| formula | symmetry | case | functional | remark | initial-state C 1s BE shift vs. pristine bulk (3-atom average, 3.1 Å from defect center, 3rd highest value of 3 site types there) [eV] | mean initial-state C 1s binding energy shift from the pristine crystal for 4 atoms at 3.1 Å from the defect centre, 2nd highest in value of 3 inequivalent sets there [eV] | initial-state C 1s BE shift vs. pristine bulk (one atom at 3.1 Å from the defect center, highest-valued of 3 distinct environments there) [eV] | initial-state C 1s core-level binding-energy shift relative to the perfect crystal, averaged over 4 atoms 3.2 Å from the defect center [eV] |
|---|---|---|---|---|---|---|---|---|
| 4H-SiC | P63mc | S on C's site, 4H polytype, charge 0, on the C site with 4 Si at 1.88 to 1.90 Å | r2SCAN meta-GGA | such values missed their lab check | -0.10 | 0.25 | 0.29 | 0.32 |